DFT results

[r²SCAN+rVV10//rev-vdW-DF2] sublimation 1/2 Al2(C12H26N2O2)2(Me)2(s) → AlC13H29N2O2(g) (C12H26N2O2 has SMILES CN(C)CCN(CC(C)(C)[O-])CC(C)(C)[O-]), molecular crystal, space group P21/c, 2 formula units per primitive cell (remark: the same calculation in rev-vdW-DF2 missed its lab check on differences between like compounds): static sublimation energy (no vibrations) = 194.1 kJ/mol, sublimation enthalpy at 298 K (estimated as the static energy minus 2RT) = 189.1 kJ/mol
[PBE0-D4//rev-vdW-DF2] the sublimation 1/2 Ga2(dmap)2(Me)4(s) → GaC7H18NO(g), molecular crystal, space group P21/c, 4 formula units per primitive cell, hypothetical packing copied from the In analogue, an ordered model of a disordered crystal (remark: the same calculation in rev-vdW-DF2 missed its lab check on differences between like compounds): static sublimation energy (no vibrations) = 101.4 kJ/mol, sublimation enthalpy at 298 K (estimated as the static energy minus 2RT) = 96.4 kJ/mol
[PBE0-D4//rev-vdW-DF2] solid Mo(C5H4tBu)2Br2, molecular crystal, space group P21212, 2 formula units per primitive cell (remark: the same calculation in rev-vdW-DF2 missed its lab check on differences between like compounds): static sublimation energy (no vibrations) = 140.5 kJ/mol, sublimation enthalpy at 298 K = 135.8 kJ/mol, D4 dispersion part of the static sublimation energy = 124.7 kJ/mol
[r²SCAN-D4//rev-vdW-DF2] solid Ni(C12H28NP2Se2)2 (C12H28NP2Se2 has SMILES CC(C)P(=[Se])(N=P([Se-])(C(C)C)C(C)C)C(C)C), molecular crystal, space group P-1, 2 formula units per primitive cell (remark: the same calculation in rev-vdW-DF2 missed its lab check on differences between like compounds): static sublimation energy (no vibrations) = 193.6 kJ/mol, sublimation enthalpy at 298 K (estimated as the static energy minus 2RT) = 188.7 kJ/mol, D4 dispersion part of the static sublimation energy = 132.1 kJ/mol